Computed values

transition-state theory on rev-vdW-DF2//r2SCAN+rVV10 gives the etch step *RuO3 + *Cl → RuO3Cl(g) (the Ru is an adatom, and takes Cl from the terrace) on Ru(10-10) with a terrace Cl density of 6.5 per nm² (0.92 nm² supercell) (remark: not checked against measurements; a higher saddle may lie on the way; its electronic state is in doubt; r2SCAN+rVV10's magnetism here may be an artefact; the products lie above the transition state) a log10 of the barrier-crossing rate constant in s⁻¹ at 25 °C of 5.2, a log10 of the barrier-crossing rate constant in s⁻¹ at 250 °C of 8.0 and a log10 of the barrier-crossing rate constant in s⁻¹ at 600 °C of 9.5. transition-state theory on ωB97M-V//r2SCAN+rVV10 predicts that the ligand transfer F* + B(CH3)3 → CH3* + BF(CH3)2, which hands CH3 to a top Al atom (originally bonded to 5 F) on glassy AlF3 (1.39 nm² supercell) (remark: r2SCAN+rVV10 missed its lab check on barriers; a higher saddle may lie on the way; one site of one small amorphous model) has a log10(rate/s⁻¹) per free site, from the gas at 1 Torr and 150 °C of -5.5, a log10(rate/s⁻¹) per free site, from the gas at 1 Torr and 250 °C of -4.4, a log10(rate/s⁻¹) per free site, from the gas at 1 Torr and 350 °C of -3.7, a log10 of the first-order rate constant in s⁻¹ for reaction of the adsorbed reactant at 150 °C of 0.2, a log10 of the first-order rate constant in s⁻¹ for reaction of the adsorbed reactant at 250 °C of 2.4 and a log10 of the first-order rate constant in s⁻¹ for reaction of the adsorbed reactant at 350 °C of 4.0. r²SCAN gives CuAl2 (copper dialuminide) (space group I4/mcm) (C16 structure, (110)[1-11] shear, all other stress components relaxed) a relative change in shear-plane spacing at 18.4% shear strain of 0.7 %, a relative change in shear-plane spacing at 19.2% shear strain of 1.2 %, a relative change in shear-plane spacing at 21% shear strain of 1.7 %, a relative change in shear-plane spacing at 22.8% shear strain of 1.6 % and a relative change in shear-plane spacing at 24.5% shear strain of 1.5 %. r²SCAN gives the (10-16) twin boundary of TaN with the WC structure (remark: not checked against measurements) an E_GB of 2.671 J/m^2. G0W0@ωB97X-D3(BJ)//ωB97X-D3(BJ) predicts that gaseous Ru(OMe)2 (name: dimethoxoruthenium) (remark: not checked against measurements) has a vertical ionization energy from occupied level 13 (counted from the HOMO, degenerate levels as one) of 12.5 eV, a vertical ionization energy from occupied level 14 (counted from the HOMO, degenerate levels as one) of 14.3 eV, a vertical ionization energy from occupied level 15 (counted from the HOMO, degenerate levels as one) of 14.8 eV, a vertical ionization energy from occupied level 16 (counted from the HOMO, degenerate levels as one) of 15.1 eV, a vertical ionization energy from occupied level 17 (counted from the HOMO, degenerate levels as one) of 15.2 eV and a vertical ionization energy from occupied level 18 (counted from the HOMO, degenerate levels as one) of 15.4 eV. harmonic transition-state theory on RPBE//rev-vdW-DF2 predicts that the reaction Ni(PF3)4* → Ni(PF3)3* + PF3* on Al/Ni-terminated NiAl(110) precovered with 21.9 Ni per nm² (1.64 nm² cell) (remark: may include the slab's own magnetism; the program warned about an electronic state; only an estimate, as no saddle converged; may be too fast, as any rise to the separated fragments isn't counted; further bonds break past the saddle; the reactant is unbound in this method, so this means little) has a log10 of the forward rate coefficient in s⁻¹ at 200 °C of -3.7, a log10 of the forward rate coefficient in s⁻¹ at 300 °C of -1.1 and a log10 of the forward rate coefficient in s⁻¹ at 400 °C of 0.7. HSE06-D3(BJ)//r2SCAN+rVV10 predicts that the reaction O-InMe2* + OH → O-InMe(OH)* + Me (ligand's substitution by a radical; following O-H* + InMe3 → O-InMe2* + CH4; the grafted In is bonded to one O and one OH of the surface) on hydroxylated α-cristobalite SiO2(101) (single silanols, 4.9 OH/nm²) (cell area 1.63 nm²) (remark: not checked against measurements; an electron probably moves, or a bond changes, on adsorption; the surface has already gained unpaired spins) has a reactant E_ad (negative for exothermic adsorption) of -1.42 eV. r²SCAN predicts that a Ga atom (bonded to 5 O; 3.54 Å from the defect) at an O vacancy holding one H (charge -1; as H on metal; the missing O was bonded to 3 In and 1 Ga; nearest metals In at 1.9 Å, Ga at 2.1 Å, In at 2.1 Å, In at 2.6 Å and In at 3.3 Å) in amorphous In-Ga-O with In:Ga = 2:1 (remark: such values missed their lab check; a learned potential made the glass; the structure isn't a minimum in HSE06; it may ionize in a larger cell; metals trap two of the electrons, and in HSE06 such forms are almost never as stable as charge +1) has a nuclear quadrupole coupling constant C_Q of ⁷¹Ga of 15.4 MHz and an asymmetry η_Q of the quadrupole coupling tensor of 0.43. HSE gives V_Ga near the interface of pseudomorphic Al0.25Ga0.75N on GaN(0001) (4.2 Å into Al0.25Ga0.75N from interface 1, Ga-face (0001) GaN against Al0.25Ga0.75N, site bonded to 4 N) (remark: one site in one model; a metastable level; the defect moves or rebonds away from this site; not converged with the cell's size; this method missed its lab check; includes rebonding) a vertical trap level above E_V of GaN, charge state +3 → +2 of 2.14 eV, an E_rel (q: +3 → +2, after the vertical transition) of 1.08 eV, a vertical trap level above E_V of GaN, charge state +2 → +3 of -0.06 eV, an E_rel (q: +2 → +3, after the vertical transition) of 1.12 eV and a ΔQ (+3/+2) of 4.2 amu^½ Å. r2SCAN+rVV10 predicts that rearranged fluorinated hex-La2O3(0001) with F, F-substituted at 5.0 O per nm² (2 F per O) (1.20 nm² supercell) has an E_HOMO of the slab's top half (vs. vacuum level) of -7.05 eV and an E_LUMO − E_vac for the upper half of the slab of -1.72 eV. PBEsol ΔSCF on r2SCAN geometries gives a Ti atom (bonded to 5 N at 2.07 to 2.16 Å; 2.2 Å from the defect's centre; 4.3 Å into the electrode from the electrode's other outer plane) at an N vacancy (4.3 Å into the electrode from the electrode's outer plane) in a stack of TiN(001)/m-ZrO2(010)/TiN(001) stack with 5.5 extra O atoms per nm² (remark: atoms' shifts narrowly missed their lab check; one small model of the interface) a Ti 2p chemical shift relative to the same atom in the absence of the defect of -0.28 eV, an initial-state Ti 2p binding energy shift relative to the same atom in the defect-free structure of -0.35 eV and a ΔE_B^final(Ti 2p), screening term only, vs. the same atom without the defect of 0.07 eV. CCSD(T) with measured sublimation enthalpies and rev-vdW-DF2's formation energy of the solid predicts that the reaction Ru(C6H6)(chd)(g) + 3 [AlH(CH3)2]2(g) → RuAl6(s) + 2 C6H6(g) + H2(g) + 6 CH3(g) + 6 CH4(g) (chd: 1,3-cyclohexadiene) has a ΔH_rxn(298 K) of 5.48 eV.